We ran PBE against the same mixture on CuGe₂P₂ (space group I4₁/amd) (compare: mixture) and found that its ΔE_PBE vs. competing-phase mixture is 45 meV atom⁻¹.